Calculated properties

Within HSE06 on r2SCAN geometries, a Zn atom (neighbours O at 1.89 and 1.98 Å; H at 1.69 and 1.73 Å; nearest metal Zn at 2.95 Å; 1.69 Å from the defect) at an O vacancy holding two H (charge 0; as two H on metals; the missing O was bonded to 1 Ga and 2 Zn; nearest metals Zn at 1.7 Å, Ga at 2.2 Å, Zn at 2.6 Å, Zn at 3.3 Å and Ga at 3.7 Å) in amorphous InGaZnO4 of low density (5.53 g/cm³) (remark: such values missed their lab check; a learned potential made the glass; includes a lasting rearrangement of the glass) is found to have a quadrupole coupling C_Q of ⁶⁷Zn of 16.7 MHz and a field-gradient asymmetry η of 0.59.